- the (101) twin boundary in β-Ga2O3: r2SCAN distance of closest approach between Ga atoms 3.04 Å, minimum Ga-O distance 1.81 Å, distance of closest approach between O atoms 2.56 Å